Simulation summary

Task: estimate the r2SCAN ΔSCF on r2SCAN+rVV10 geometries result for a C atom (in C4H8O; bonded to 2 H and 2 C; one of 2 alike) of reacted butanal (turned into C4H9O2 (with OH from the slab, on Ti)) on fully oxygen-covered TiN(111), with the O adatoms extending the N sublattice and a third of them carrying H (surface concentration Γ = 1.08 nm⁻²) (remark: not checked against measurements; an idealized termination; other products may be lower).
Answer: initial-state part of the C 1s shift (relative to C bonded to 2 H and 2 C in gaseous butanal, a mean over 2 such atoms, after adding the adsorbate-free surface's work function) -1.02 eV